DFT results

[rev-vdW-DF2] SiH2I adsorbed on Si-terminated IrSi(011) (axes b < a < c) precovered with 19.1 Ir per nm², 1.57 nm² cell (remark: the surface itself rearranges; an adsorbed state may be short-lived): d(Si_ads–Ir_surf), shortest = 2.27 Å, d(I_ads–Ir_surf), shortest = 2.67 Å, r_max(Si–H), adsorbate-internal bonds = 1.50 Å, adsorbate Si–I bond length = 2.66 Å